DFT results

Crystal & Case & Functional & Atomic-sphere-projected spin magnetic moment of the bromine at 16.19 fs into the trajectory [μB] & Atomic-sphere-projected spin magnetic moment of the bromine at 31.59 fs into the trajectory [μB] & Atomic-sphere-projected spin magnetic moment of the bromine at 53.59 fs into the trajectory [μB] & Atomic-sphere-projected spin magnetic moment of the bromine at 77.79 fs into the trajectory [μB] & Atomic-sphere-projected spin magnetic moment of the bromine at 110.79 fs into the trajectory [μB] \\
\hline
H-passivated Si(100)-2×1 (one H on every dimer atom) after H-to-Br exchange at an areal density of 3.4 nm⁻² & recoil ejection of Br from the surface, single recoil event of 5.018 eV, outermost Br knocked outward at 0° to the surface normal, 1 Br-Si bond to the substrate, 1.18 nm² supercell at 0 K & r²SCAN molecular dynamics & 0.00 & 0.00 & 0.00 & 0.00 & 0.44 \\